First-principles data

formula  symmetry  case  functional  result  expt.
AsGaO2S  P4mm  -  DD-r2SCANH  theoretical smallest valence-to-conduction band gap at the same k-point 3.011 eV  -
BaTiF6  R-3m  +2.4% uniaxial strain along [11-20], other dimensions held  GW (G0W0 from r2SCAN)  theoretical smallest valence-to-conduction band gap at the same k-point 8.696 eV  -
PbMg4SeTe4  I4/mmm  at 2 GPa  HISS+SOC  theoretical smallest valence-to-conduction band gap at the same k-point 1.099 eV  -
Na2SrPbI6  R3  -  DSH  theoretical smallest valence-to-conduction band gap at the same k-point 5.236 eV  -
Ga4AlBN6  R3  at 8 GPa  DFT (PBEsol)  theoretical smallest valence-to-conduction band gap at the same k-point 2.916 eV  -
CdMg2STe2  C222  -  rSCAN  theoretical smallest valence-to-conduction band gap at the same k-point 1.177 eV  -
Cu2ZnBr4  P-42m  at 4.5 GPa  AM05  theoretical smallest valence-to-conduction band gap at the same k-point 1.624 eV  -
CsY2TlSe4  P-6m2  +0.5% uniaxial strain along [0001]  optB88-vdW  theoretical smallest valence-to-conduction band gap at the same k-point 2.260 eV  -
AgAuICl  Cm  -  HSE06 hybrid DFT  theoretical smallest valence-to-conduction band gap at the same k-point 3.218 eV  -
Cd3BeS2Te2  R3m  -  M08-SO  theoretical smallest valence-to-conduction band gap at the same k-point 2.391 eV  -
SrBeSbH  P3m1  -1.5% uniaxial strain along [0001]  HSE06 hybrid DFT  theoretical smallest valence-to-conduction band gap at the same k-point 2.755 eV; strain energy 1.062 meV atom⁻¹; uniaxial stress σ (positive in tension) -1.175 GPa  -
CdPSe3  R-3  -  HSE06+D3(BJ)  theoretical smallest valence-to-conduction band gap at the same k-point 2.530 eV  -
Cs2KRhCl6  Fm-3m  -  HISS+SOC  theoretical smallest valence-to-conduction band gap at the same k-point 4.269 eV  -
SrHfN2  R-3m  on the lattice of CaHfN2  HSE06 hybrid DFT  theoretical smallest valence-to-conduction band gap at the same k-point 1.507 eV  -
Mg2NF  R-3m  -  MVS  theoretical smallest valence-to-conduction band gap at the same k-point 1.554 eV  -
ordered Cs0.5Rb0.5TlHgS2  P2  +0.5% biaxial strain in the (001) plane  r2SCAN meta-GGA  theoretical smallest valence-to-conduction band gap at the same k-point 1.869 eV  -
orthorhombic BeSiN2  Pna2_1  at 10 GPa  DFT (PBEsol)  theoretical smallest valence-to-conduction band gap at the same k-point 5.076 eV  -
RbKPdBr4  Pmmm  +2.25% shear strain between [001] and [100]  rSCAN  theoretical smallest valence-to-conduction band gap at the same k-point 1.444 eV  -
H3F2  P1  at 3 GPa  HSE06+D3(BJ)  theoretical smallest valence-to-conduction band gap at the same k-point 10.73 eV  -
LiSi2P3  Imm2  -  HSE06 hybrid DFT  theoretical smallest valence-to-conduction band gap at the same k-point 0.763 eV  -
LiTaO3  Pm-3m  -  DFT (PBEsol)  theoretical smallest valence-to-conduction band gap at the same k-point 3.094 eV  LiTaO3 (R3c): smallest direct gap 4.9 eV (298 K)
ZnSnP2  P-4m2  -  HSEsol  theoretical smallest valence-to-conduction band gap at the same k-point 1.288 eV  ZnSnP2 (I-42d): band gap 1.66 eV (298 K, direct)
Mg2ZrTiO6  C2/m  -  r2SCAN+D3(BJ)-ATM  theoretical smallest valence-to-conduction band gap at the same k-point 2.707 eV  -
Na2TlInBr4  P2/m  +3% uniaxial strain along [100], other dimensions held  HSE06 hybrid DFT  theoretical smallest valence-to-conduction band gap at the same k-point 3.411 eV; strain energy 2.166 meV atom⁻¹; uniaxial stress σ (positive in tension) 0.693 GPa  -
B3As2Sb  I-4m2  +1% biaxial strain in the (001) plane  HSE06 hybrid DFT  theoretical smallest valence-to-conduction band gap at the same k-point 1.491 eV  -
Sn2PtSSe5  P3m1  -  r2SCAN+rVV10+SOC  theoretical smallest valence-to-conduction band gap at the same k-point 1.155 eV  -
GeS2  Pna2_1  on the lattice of SiS2  DSH  theoretical smallest valence-to-conduction band gap at the same k-point 4.062 eV  -
Al4NP2As  Cm  -  evGW0@r2SCAN  theoretical smallest valence-to-conduction band gap at the same k-point 1.523 eV  -
Sr3MoO6  C2/m  on the lattice of Ba3MoO6  HSE06 hybrid DFT  theoretical smallest valence-to-conduction band gap at the same k-point 3.618 eV  -
AlBN2  Pc  +1.5% uniaxial strain along [001]  r2SCAN+rVV10  theoretical smallest valence-to-conduction band gap at the same k-point 3.682 eV  -
CsBaAs  P4/nmm  -  r2SCAN0  theoretical smallest valence-to-conduction band gap at the same k-point 2.157 eV  -
AgAlSiS4  I-4  -  HSE06 hybrid DFT  theoretical smallest valence-to-conduction band gap at the same k-point 4.314 eV  -